AuAg4Ga in Amm2, Al substituting for Ga, 1 in 6
functional: DFT (r2SCAN)
a-axis length: 4.702 Å
cell parameter along the b axis: 2.919 Å
lattice parameter c: 14.92 Å
mean dopant–neighbour distance over the 12 closest atoms: 2.861 Å
relative variation of the volume per atom: -0.203 %